Calculated properties

Pd₃TeS₃Se₂ (P3m1) | vdW-DF2 | volume: 22.3 Å³/atom